Cu20Fe2O13 [C2] by r2SCAN+U => shear modulus 10 GPa, Young's modulus 29 GPa
Ni4Co4RhS8 [F-43m, #216] by r²SCAN => shear modulus 60 GPa, Young's modulus 147 GPa
Mn2GeO5 [C2/c] by r2SCAN+U => shear modulus 60 GPa, Young's modulus 159 GPa
Mg2V3S5 [C2/m] by r²SCAN => shear modulus 58 GPa, Young's modulus 144 GPa
MgGeO3 (magnesium metagermanate) [C2/m, #12] by r²SCAN => shear modulus 77 GPa, Young's modulus 195 GPa
La2NiMnO6 (lanthanum nickel manganese oxide) [P-1, #2] by r2SCAN+U => shear modulus 52 GPa, Young's modulus 138 GPa
KMo3O8 [C2/c] by r2SCAN+U => shear modulus 15 GPa, Young's modulus 38 GPa
Th3Ga2S2 [R-3m, #166] by r²SCAN => shear modulus 53 GPa, Young's modulus 137 GPa
FeCmO3 [R3c, #161] by r2SCAN+U => shear modulus 76 GPa, Young's modulus 196 GPa
ZrNH [Pnma] by r²SCAN => shear modulus 150 GPa, Young's modulus 367 GPa
Hf4CrNi3As4 [Pm, #6] by r²SCAN => shear modulus 77 GPa, Young's modulus 199 GPa
RuRe2O6 [Pbcn, #60] by r²SCAN => shear modulus 137 GPa, Young's modulus 353 GPa
Mn6Ga6AlSi5 [P4mm, #99] by r²SCAN => shear modulus 115 GPa, Young's modulus 277 GPa
Hf4Ir3Cu [Pm, #6] by r²SCAN => shear modulus 54 GPa, Young's modulus 148 GPa
rock-salt manganese mononitride by r²SCAN => shear modulus 131 GPa, Young's modulus 323 GPa
Li15PdTe8 [P42/mcm, #132] by r²SCAN => shear modulus 16 GPa, Young's modulus 40 GPa